First-principles data

Calculations on Ca2CdAsBi (space group Cmc21) with hybrid DFT (HSE06) yield a calculated minimum direct band gap of 0.860 eV.
Calculations on a rhenium dopant on a nickel site (Re_{Ni}) in zirconium nickel silicide ZrNi2Si2 (space group I4/mmm) (1 out of 10) with BEEF-vdW (remark: doubtful: it includes the strain energy of another functional's geometry) yield a substitutional energy of 1.3 eV.
Calculations on a neutral hafnium-on-nickel antisite defect (Hf_{Ni}) (14-fold site) in hafnium nickel germanide HfNi3Ge2 (space group P63/mmc) (vs. pure elements, 36 atoms/cell) with hybrid DFT (HSE06) (remark: doubtful: it includes the strain energy of another functional's geometry) yield an E_f of 0.6 eV.
Calculations on the Rh-Pd-Ni compound RhPd4Ni4 (space group I4/mmm) with PET-OMat-S (machine-learned potential) yield a mean atomic volume of 13 Å^3/atom.
Calculations on an ultrathin sheet of LaFI2 (space group P63/mmc) (N = 2 layers) with TPSS yield an E_vac − E_CBM of 3.8 eV.
Calculations on Hf2ZrS3Se3 (space group R3) with TASK yield a m_e* of 0.62 m₀.
Calculations on the Ta-Nb-Co-Cu compound Ta3Nb3Co4Cu2 (space group I4/mmm) with DFT (r2SCAN) yield a mean atomic volume of 14 Å^3/atom.
With sX-LDA, we obtain for the Ti-Ni-Cu compound TiNi2Cu (space group P4/mmm) a density of electronic states g(E) within roughly 0.4 eV on either side of the Fermi level of 0.389 states/eV per atom.
Calculations on Cd3HgS3Se (space group Cm) with vdW-DF2 (remark: doubtful: the gap is so narrow that the bands may be inverted) yield a hole effective mass (harmonic mean over directions) of 0.120 m₀.
With r²SCAN+D3(BJ), we obtain for an arsenic dopant on a selenium site (As_{Se}) in Sb2S2Se (space group R-3m) (1 out of 7) a lattice parameter a of 3.928 Å, a lattice constant c of 28.07 Å, an average distance from the dopant site to its 6 nearest neighbors of 2.872 Å and a change in cell volume per atom of -0.606 %.
Calculations on the (1 0 0) surface of niobium tungsten silicide Nb2WSi2 (space group P4/mbm) (6.6 Å thin film) with SevenNet-0 (machine-learned potential) yield a surface energy σ of 2.4 J/m^2.
With DFT (r2SCAN), we obtain for an arsenic dopant on a nitrogen site (As_{N}) in RuCd2C6N6 (space group P-31m) (16.7% As-doped) a calculated widest gap in the density of states around E_F of 2.965 eV and a calculated HOMO-LUMO gap of 2.965 eV.
With DFT (r2SCAN), we obtain for the cadmium zinc oxide Cd4ZnO5 (space group R3m) (remark: without LO-TO splitting) a highest Γ-point phonon frequency of 551 1/cm.
Calculations on a neutral germanium-on-carbon antisite defect (Ge_{C}) in Ge5Si2C (space group Pm) (supercell size: 32 atoms) with GFN1-xTB (tight binding) yield a density of electronic states g(E) within roughly 0.4 eV on either side of the Fermi level of 0.142 states/eV per atom.
With PBEsol+D3, we obtain for In2CS (space group P-4m2) a mean atomic volume of 20 Å^3/atom.
With HISS, we obtain for the (11-20) surface of Cu-Al compound Cu2Al3 (space group P-3m1) (4.1 Å thin film) (remark: doubtful: it includes the strain energy of another functional's geometry) a surface energy σ of 1.1 J/m^2.
With DFT-PBEsol, we obtain for a tin dopant on an antimony site (Sn_{Sb}) in In3P2Sb (space group P21) (1 out of 4) (remark: doubtful) a substitutional energy of 0.6 eV.
With TM, we obtain for the Pt-Cu-Al compound Pt2CuAl (space group P4/mmm) a density of electronic states g(E) within roughly 0.4 eV on either side of the Fermi level of 0.211 states/eV per atom.
With PET-OMat-S (machine-learned potential), we obtain for a neutral selenium vacancy (V_{Se}) (next to 1 Ag and 3 In) in AgIn4SbSe8 (space group R3m) (vs. pure elements, 28 atoms/cell) an E_f of 1.7 eV.
Calculations on a neutral phosphorus vacancy (V_{P}) (site 2 of 2) in In6P2As3Sb (space group P1) (vs. pure elements, 24 atoms/cell) with DFT-PBEsol yield an E_f of 2.1 eV.
Calculations on Te substituting for V in ilmenite-type CuVO3 (space group R-3) (1 in 8) with r²SCAN+rVV10 yield a calculated widest gap in the density of states around E_F of 0.395 eV and a calculated HOMO-LUMO gap of 0.000 eV.
Calculations on a vanadium dopant on a chromium site in Cr-Pd-Au compound CrPd3Au2 (space group P2/m) (1 out of 4) with PBEsol+DMFT yield a largest persistent d-electron local moment in the paramagnet of 4.305 μ_B and a max. d-shell μ_inst of 4.396 μ_B.
Calculations on Pt2GeBi (space group Pbcm) with OFR2 yield a density of electronic states g(E) within roughly 0.4 eV on either side of the Fermi level of 0.451 states/eV per atom.
With hybrid DFT (HSE06), we obtain for the (1 0 0) surface of Ir-Cu-Al compound Ir3Cu4Al3 (space group P2/m) (11.3 Å thin film) a density of electronic states g(E) within roughly 0.2 eV on either side of the Fermi level of 0.309 states/eV per atom.
With HISS, we obtain for a neutral Cu interstitial in CsBiO2 (space group C2/c) (32-atom cell) a calculated widest gap in the density of states around E_F of 1.567 eV, a calculated HOMO-LUMO gap of 1.567 eV, a total spin magnetic moment of the cell of 1 μ_B and a largest on-site spin moment of 0.197 μ_B.
Calculations on the (11-20) surface of InAl2PSb2 (space group P3m1) (6.4 Å thin film) with DFT (r2SCAN) yield a calculated minimum direct band gap of 0.542 eV.
With HISS, we obtain for the calcium tantalum arsenide CaTaAs2 (space group R-3m) a density of electronic states g(E) within roughly 0.4 eV on either side of the Fermi level of 0.372 states/eV per atom.
With HSEsol, we obtain for a tellurium dopant on an iodine site (Te_{I}) (site 1 of 2) in cesium chromium iodide CsCrI3 (space group Pbcn) (1 out of 24) a total spin magnetic moment of the cell of 31 μ_B and a largest on-site spin moment of 3.816 μ_B.
With r²SCAN-L, we obtain for Bi substituting for Ta in Sr2TaRuO6 (space group Fm-3m) (1 in 4) (remark: doubtful: it includes the strain energy of another functional's geometry) a substitutional energy of 8.7 eV.
With DFT-PBEsol, we obtain for the Ni-In-Ga compound Ni6InGa (space group P4/mmm) a lattice parameter a of 3.626 Å, a lattice constant c of 7.145 Å, a ρ_calc of 9.488 g/cm3, a mean distance to the closest neighbouring atom of 2.494 Å and an average nearest-neighbor distance around Ga (CN = 12) of 2.502 Å.
With mBEEF, we obtain for a tantalum dopant on a calcium site (Ta_{Ca}) in calcium yttrium selenide Ca6YSe8 (space group I4/mmm) (1 out of 12) (remark: doubtful: it includes the strain energy of another functional's geometry) a substitutional energy of 2.7 eV.
Calculations on the Sc-Ni-Cu-Ga compound Sc4NiCu2Ga (space group R-3m) with PET-OMat-S (machine-learned potential) yield a bulk modulus of 89 GPa.